Calculated properties

Formula  System  Theory  Remark  ¹⁷O quadrupolar coupling constant C_Q [MHz]  η (EFG)
low-density a-InGaZnO4 (ρ = 5.53 g/cm³)  O atom (neighbours Ga at 1.87 Å (which has 4 O), Ga at 1.91 Å (3 O), In at 2.12 Å (5 O); 3.0 Å from the defect) at an O vacancy (charge 0; the missing O was bonded to 1 In, 1 Ga and 1 Zn; nearest metals Ga at 1.5 Å, Zn at 1.7 Å, In at 2.1 Å, Ga at 2.8 Å and Ga at 3.3 Å)  HSE06 on r2SCAN geometries  such values missed their lab check; a learned potential made the glass  6.45  0.11